Compound & Functional & Remark & Acceptor ionization energy (-1/0) [eV] & Ec − ε(-1/0) [eV] & ε(0/-1) vs. vacuum [eV] & ε(-2/-1) − Ev [eV] & Ec − ε(-2/-1) [eV] & ε(-1/-2) vs. vacuum [eV] \\
\hline
freestanding GaSe monolayer with one Se vacancy & rev-vdW-DF2 & such values missed their lab check & 1.77 & 0.09 & -4.25 & 2.41 & -0.55 & -3.60 \\